Calculated properties

Task: estimate the DFT (r2SCAN) result for interstitial oxygen near the interface between amorphous HfO₂ and the underlying amorphous In₃GaZn₂O₈ (charge-dependent bonding (+2: 3 Hf + 1 O, -2: 3 Hf), 5.1 Å within a-HfO₂ from interface 1) (remark: one site in one model; shallow levels aren't counted; includes a wider rearrangement of the stack; the defect moves or rebonds away from this site).
Answer: most stable defect charge state with the Fermi energy at the amorphous In₃GaZn₂O₈ valence-band edge 0.00 e and most stable charge state when E_F lies at the CBM of a-In₃GaZn₂O₈ -2 e

Q: What does RPBE on rescaled r²SCAN geometries give for a free-standing 0.47 nm diameter [0001] nanowire of TaSi2 (P6222) (8 atoms per repeat, as Ta3Si5, 300 K, current along the wire) (remark: not checked against measurements; very sensitive to the Fermi level)?
A: The Sharvin conductance is 1.91 G₀, the Sharvin conductance per unit area is 0.823 ×10¹⁵ S/m², the ballistic conductance per area normalized to the bulk value is 2.47 and the conductivity relative to bulk at the same constant relaxation time is 1.63.

Q: What does PBEsol ΔSCF on r²SCAN+rVV10 geometries give for an O atom (in C12H29O4Zr; bonded to C and Zr; one of 3 alike) of reacted Zr(OiPr)4 (turned into C12H29O4Zr (with H from the slab, on O)) on hydroxylated α-cristobalite SiO₂(101) (single silanols, 4.9 OH/nm²) (surface coverage 0.61 nm⁻²) (remark: its lab check passed, but had no case like this; other products may be lower)?
A: The binding energy E_b of the oxygen 1s level with respect to the vacuum level of the surface without adsorbates (calibrated to one measured line) is 535.93 eV and the XPS chemical shift of O 1s from the substrate component is -2.01 eV.

Q: What does DFT (r2SCAN) give for Hf at the Σ5 (001) twist grain boundary in fcc Rh (one solute atom per 0.72 nm²) (remark: not checked against measurements)?
A: The surface segregation energy from a substitutional site in bulk Rh, solute at its most stable site on either fracture surface (negative if bound) is -0.37 eV.

Q: What does DFT (r2SCAN) give for an O atom (bonded to 2 In and 2 Zn; 3.64 Å from the defect) at interstitial H (charge -1; as a hydroxyl; nearest metals Zn at 2.4 Å, In at 2.6 Å, In at 2.7 Å, Ga at 2.9 Å and Zn at 2.9 Å) in amorphous oxide with a metal composition of In:Ga:Zn = 1:1:2 (remark: not checked against measurements; a learned potential made the glass; it may ionize in a larger cell; metals trap two of the electrons, and in HSE06 such forms are almost never as stable as charge +1; includes a lasting rearrangement of the glass; without the cell's charged background, about 0.2 eV higher per unit of positive charge; with the core hole its sign may differ)?
A: The initial-state oxygen 1s core-electron binding energy minus its mean value in the film without defects is -0.07 eV and the initial-state ΔBE(O 1s) vs. the same atom without the defect is -0.08 eV.

Task: estimate the HISS result for fluorine substituting for oxygen in amorphous indium gallium oxide with In:Ga = 3:1 (on a threefold O site with Ga (1.93, 1.93 Å) and In (2.13 Å) neighbors in the defect-free host, Fermi energy at the conduction band edge, with respect to ½F₂ and ½O₂) (remark: a learned potential made the glass; not checked against measurements; one site in one model).
Answer: E_f (q = +1) -0.94 eV

Q: What does DFT (r2SCAN) give for a Ga atom (bonded to 6 O; 2.71 Å from the defect) at interstitial H (charge +1; as a hydroxyl; nearest metals Ga at 2.3 Å, Ga at 2.4 Å, Ga at 2.7 Å, Ga at 2.7 Å and Ga at 3.0 Å) in Ga₂O₃ (amorphous) (remark: such values missed their lab check; a learned potential made the glass; the sign means little, as η is near 1)?
A: The gallium-71 quadrupolar coupling C_Q is 12.7 MHz and the EFG asymmetry parameter η is 0.92.

Task: estimate the harmonic transition-state theory on r²SCAN+rVV10//rev-vdW-DF2 result for the reaction Al(EtCp)(CH3)2* → Al(EtCp)(CH3)* + CH3* on Al-terminated NiAl(100) (remark: the same calculation in rev-vdW-DF2 missed its lab check on barriers; an adsorbate's ring lies on the surface, and has nearly left its metal).
Answer: log10 of the forward rate coefficient in s⁻¹ at 200 °C 7.9, log10 of the forward rate coefficient in s⁻¹ at 300 °C 8.8, log10 of the forward rate coefficient in s⁻¹ at 400 °C 9.5 and log10(k_rev/s⁻¹) at 300 °C, per site at unit coverages 6.8